Computed values

At the LAK on r²SCAN geometries level, an O atom (bonded to 3 In and 1 Ga; 3.29 Å from the defect) at an O vacancy holding two H (charge 0; as two H on metals; the missing O was bonded to 2 In, 1 Ga and 1 Zn; nearest metals In at 2.0 Å, In at 2.2 Å, Ga at 2.3 Å, Zn at 2.8 Å and Ga at 3.3 Å) in a-In–Ga–Zn–O with cation ratio In:Ga:Zn = 3:1:2 (remark: such values missed their lab check; a learned potential made the glass; includes a lasting rearrangement of the glass; the sign means little, as η is near 1) shows a C_Q(¹⁷O) of 3.46 MHz.
At the HSE06 level, a Sc-on-Al substitution in sapphire (Al2O3) (charge +1, spin 1/2, about C1 symmetry, nucleus: O with 3 Al at 1.86 to 2.01 Å, with the most spin) shows a ¹⁷O A-tensor eigenvalue of smallest magnitude of 49.8 MHz, a ¹⁷O HFC principal value A_ii (second largest in magnitude) of 50.2 MHz, a ¹⁷O A-tensor eigenvalue of largest magnitude of -241 MHz and a core spin-polarisation contribution to A_iso(¹⁷O) of 81.5 MHz.
At the BEEF-vdW on rev-vdW-DF2 geometries level, an ordered monolayer of the aminosilane C10H16F9NSi (O-H* + R-SiMe2(NMe2) → O-SiMe2R* + HNMe2, R = 1H,1H,2H,2H-perfluorohexyl) on hexagonal 4H-SiC(0001) with one OH per top-layer Si (3.05 molecules/nm², 1 per cell) (remark: this kind of calculation missed its lab check; on the hexagonally stacked one of this polytype's two terraces; such changes were mostly too negative; the uncoated slab has two close forms, which differ in work function) shows a work function shift relative to the uncoated surface, from the vacuum potential step in the absence of band bending of 1.40 eV.
At the LAK on r²SCAN geometries level, an O atom (bonded to 1 In and 2 Ga; 3.44 Å from the defect) at an O vacancy with one H 2.7 Å away (charge -1; as H on metal; the missing O was bonded to 1 Ga and 2 Zn; the metals nearest to the vacant site are Ga at 1.4 Å, Zn at 1.8 Å, Ga at 2.9 Å, Zn at 3.4 Å and Ga at 3.7 Å) in low-density a-InGaZnO4 model with ρ = 5.53 g·cm⁻³ (remark: such values missed their lab check; a learned potential made the glass; metals trap two of the electrons, and in HSE06 such forms are almost never as stable as charge +1) shows a C_Q(¹⁷O) of 4.98 MHz.
At the r²SCAN+rVV10 level, a gain peak (mostly the rock of CH3 bonded to N) in the infrared difference spectrum (after less before, reacting groups only, field normal to the surface, 20 cm-1 line width) of the step SiMe3(NMe2) → SiMe3* + NMe2* on clean Mo(110) (in-plane cell area of 1.1 nm²) (remark: not checked against measurements; the product may have lower forms) shows a ΔI_IR gained per cell (equal-height single line) of 3.8 km/mol.
At the HSE06 level, a Ga atom (bonded to 3 O at 1.86 to 1.89 Å and 1 N at 1.93 Å; bonded to the added N; 0.4 Å into the amorphous InGaZn4O7 from the interface) at an O vacancy with added N (charge +1; 0.2 Å into the amorphous HfO2 from the interface) in a stack of amorphous HfO2 on amorphous InGaZn4O7 (remark: one small model of the interface) shows a Ga IAO charge (ground state) of 0.88 e.
According to HSE06, near-interfacial V_O defect with one H atom added, a-HfO2 on a-Al2O3 (at a depth of 1.9 Å in amorphous HfO2 from interface 1) (remark: one site in one model; the passivant doesn't stay bonded at the defect; its depth differs with its charge) has a net spin moment, q = +2 of 1 μB, a length of the shortest bond formed by the H atom, with O, charge state +2 of 0.993 Å, a q_IAO(H), charge state +2 of 0.32 e and a largest atomic Hirshfeld spin population, on Hf, charge state +2 of 0.30 μB.
At the r²SCAN-D4//ωB97X-D3(BJ) level, the reactant complex of the gas-phase ligand exchange Cu(iPr-amd) + SiH(CH3)3 → CuH + Si(CH3)3(N(C(CH3)(NCH(CH3)2))(CH(CH3)2)) (singlet; iPr-amd: N,N'-diisopropylacetamidinate) (remark: not checked against measurements) shows an enthalpy minus the summed enthalpies of the isolated reactants, all at 298 K of -131.6 kJ/mol.
According to r2SCAN, an interstitial Mo atom in cubic GaAl3P4 [P-43m, #215] (atomically ordered alloy) has a shortest Mo–Ga bond length, q = +3 of 2.61 Å, a shortest Mo–Ga bond length, q = +2 of 2.54 Å, a shortest Mo–Ga bond length, q = +1 of 2.52 Å and a shortest Mo–Ga bond length, q = 0 of 2.48 Å.
At the r²SCAN on HSE06 geometries level, an Y-on-Al substitution neighboring a Ga-on-Al substitution in AlN (charge +1, spin 1/2, about C1 symmetry, nucleus: Al with 4 N at 1.85 to 1.90 Å, 5.23 Å from the atom with the most spin) shows a ²⁷Al nuclear quadrupole coupling constant (NQCC) of 2.37 MHz and a Voronoi spin population of the atom of 0.000 electrons.
According to HSE06, a substitutional Co atom in cubic diamond (C) (net magnetization 0 μB (q = +1), 1 μB (q = 0)) (remark: such values missed their lab check) has a Franck–Condon energy E_FC in final charge state +1, from the ground-state geometry of initial charge state 0 of 0.27 eV, a Huang–Rhys factor on the q = +1 potential energy surface, starting from the q = 0 structure of 5.6, a ħΩ (charge +1, +1/0 configuration coordinate) of 48 meV, a Franck–Condon energy E_FC in final charge state 0, from the ground-state geometry of initial charge state +1 of 0.25 eV, a Huang–Rhys factor on the q = 0 potential energy surface, starting from the q = +1 structure of 5.2 and a ħΩ (charge 0, +1/0 configuration coordinate) of 49 meV.
According to RPBE//rev-vdW-DF2, H2O adsorbed on Al/Rh-terminated RhAl(110) precovered with 8.9 O per nm² (1.01 nm² cell) (remark: the same calculation in rev-vdW-DF2 missed its lab check on clean surfaces; the surface itself rearranges; may include a further rebuilding of the surface) has an adsorption energy (negative values indicate binding) of -0.73 eV and a change in E_ads with respect to the pristine surface (positive = less strongly bound) of -0.57 eV.
According to DD-r²SCAN, an O-site vacancy in cassiterite (SnO2) (net magnetization 0 μB (q = +2), 1 μB (q = +1)) (remark: from an extrapolated curve; such barriers missed their lab check, and real ones can be far lower) has a classical barrier to electron trapping by the defect in charge state +2, from configuration-coordinate curves of 0.00 eV, an activation barrier for capture of an electron at charge +2, Marcus model of 0.00 eV and a hole capture barrier from Marcus theory (initial charge state +1) of 1.09 eV.
At the r²SCAN on r²SCAN+rVV10 geometries level, a C atom (in a molecule with no bond to the surface; bonded to 3 H and C; one of 3 alike) of intact adsorbed PEt3 on low-cristobalite SiO2 (101) facet terminated by single silanols at 4.9/nm² (adsorbed at an areal density of 0.61/nm²) shows a ground-state q_Bader(C) of 0.07 e, a Bader charge of C with the core hole (hole charge included) of -1.07 e, an extra electrons in the adsorbate's Bader volumes with the core hole relative to the ground state (overestimate of charge transfer) of 0.07 and a spread of the C 1s initial-state shifts across like atoms (highest minus lowest) of 0.10 eV.
At the PBE0-D3(BJ)/SMD//B3LYP-D4 level, the aqueous cleavage of the Si-Br bond of Si(SiH3)3-Br (a cluster model of silicon after a halogen's etch) by F⁻ (no further explicit waters, etchant at 1 mol/L, direct path with no adduct) (remark: this method missed its lab check; with so few waters the separated reactants lie too high, so the etchant seems too reactive) shows a Gibbs free energy of the reactant complex relative to the separated reactants at 25 °C of 17.0 kJ/mol and a Gibbs energy ΔG of the post-reactive complex relative to the reactants at infinite separation (25 °C) of -109.2 kJ/mol.
At the r²SCAN molecular dynamics level, the recoil ejection of GeCl from the surface of Cl-Ge(100)(2×1) with one Ge-Cl bond on each dimer atom (kick 25° from the outward normal at a random open azimuth to the group GeCl as a whole, which has 3 Ge-Ge bonds to the surface and whose Ge lies 2.03 Å below the highest atom, 1.28 nm² cell at 0 K, one trajectory after a recoil of 6.356 eV, the departing fragment being the kicked atoms with any ligands that hung on them, less any that have broken away) shows a restoring force on the departing fragment at 18.79 fs of 2.70 eV/Å, a restoring force on the departing fragment at 36.4 fs of 3.05 eV/Å, a restoring force on the departing fragment at 61.09 fs of 1.06 eV/Å, a restoring force on the departing fragment at 91.37 fs of 0.69 eV/Å, a restoring force on the departing fragment at 122.53 fs of 0.61 eV/Å and a restoring force on the departing fragment at 158.26 fs of 0.77 eV/Å.
At the RPBE on r²SCAN geometries level, vacancy-mediated migration of Au in hexagonal MoP [P-6m2, #187] (on the Mo sublattice, in a pair with one Mo vacancy) (remark: not checked against measurements; a structure wasn't relaxed in its final electronic state; a saddle isn't fully relaxed; activation energies built on it missed their lab check) shows a migration barrier within the (001) plane of 3.74 eV, an upper bound on the 3D migration barrier of 5.19 eV and a highest saddle-point energy for solute jumps, relative to the most stable solute–vacancy pair of 0.24 eV.
At the rev-vdW-DF2 on r²SCAN+rVV10 geometries level, one N atom on free-standing monolayer h-BN, single B vacancy with 3 rim atoms replaced by O (remark: r2SCAN+rVV10 missed the one such barrier measured; the highest hop lies on one face, not in the crossing; the atom probably desorbs more easily than it passes; the top is a crossing of two spin states, not a saddle; changing places with one of the sheet's atoms may be far easier; a lower state that displaces an atom of the sheet isn't counted; partly strain, at r2SCAN+rVV10's lattice constant) shows a through-sheet barrier measured from the most strongly bound site of 1.37 eV.
At the ωB97M-V//ωB97X-D3(BJ) level, gaseous SeMe(tBu) (name: (tert-butyl)(methyl)selenium) (remark: not checked against measurements; the ion is at best metastable) shows an adiabatic EA (anion relaxes to weakly associated fragments) of -0.49 eV.
At the r2SCAN level, an O atom (bonded to 2 Ga and 2 Zn; 3.49 Å from the defect) at interstitial H (charge -1; as a hydroxyl; nearest metals Zn at 2.5 Å, Zn at 2.6 Å, Zn at 2.6 Å, Ga at 2.7 Å and In at 2.7 Å) in a-In–Ga–Zn–O with cation ratio In:Ga:Zn = 2:1:3 (remark: such values missed their lab check; a learned potential made the glass; it may ionize in a larger cell; metals trap two of the electrons, and in HSE06 such forms are almost never as stable as charge +1) shows a C_Q(¹⁷O) of -1.23 MHz and a η (EFG) of 0.70.
According to HISS, an interstitial H atom in CdTe (net magnetization 1 μB (q = 0), 0 μB (q = -1)) (remark: one charge is never the lowest (negative U)) has a configuration coordinate displacement ΔQ for the 0/-1 transition of 17.32 amu^½ Å and a largest atomic displacement between the 0 and -1 charge states of 2.52 Å.
At the HISS level, H_i near the a-HfO2/1L-WSe2 interface (site 0.3 Å deep in the WSe2 monolayer from interface 1, bound to 1 O (charge +1) or to 1 Hf (charge -1)) (remark: one site in one model; one charge is only metastable; the same calculation in HSE06 missed its lab check) shows a +1/0 transition energy above the valence-band top of single-layer WSe2 of 3.49 eV and a 0/-1 transition energy above the valence-band top of single-layer WSe2 of -0.07 eV.
According to r²SCAN on HSE06 geometries, La on Hf's site next to interstitial H in HfO2 [Pca21] (charge -1, spin 1/2, about C1 symmetry, nucleus: O with 1 H at 1.61 Å, 2 Hf at 2.03 to 2.09 Å and 1 La at 2.26 Å, 1.61 Å from the atom with the most spin) (remark: this charge is never the stable one; the electron may be partly the host's own; in a test radical the isotropic part was over 25% off the all-electron value) has a ¹⁷O isotropic hyperfine coupling constant of -107 MHz and a ¹⁷O dipolar hyperfine coupling T (A∥ = a_iso + 2T) of -41.5 MHz.
At the rev-vdW-DF2 on r²SCAN+rVV10 geometries level, one Kr atom in non-crystalline MgSiO3 (deepest energy well in a single cell, centered 2.61 Å from the closest atom of the undisturbed matrix, with a closest contact of 2.64 Å between Kr and Mg) (remark: not checked against measurements; a learned potential made the glass; bonds of the glass change) shows an E(host + dissolved gas) − E(host) − E(free gas) of 0.84 eV.